Computed values

Q: What does r²SCAN+rVV10 give for an isolated slab with 6 metal-atom layers built from bulk P21/c HfO2 in the (-111) orientation (clean film with 2 Al on the Hf sublattice and 1 O vacancy per cell (A = 44 Å²), Al in the second-outermost cation layer) (remark: not checked against measurements; includes a move of the O vacancy to the surface)?
A: The mean Al ECoN is 4.9 and the distance from the O vacancy to the nearest Al atom is 4.64 Å.